DFT results

vdW-DF-C09 predicts that Ti2PtAl3 in #65 (remark: doubtful: it includes the strain energy of another functional's geometry) has a heat of formation of -0.67 eV atom⁻¹.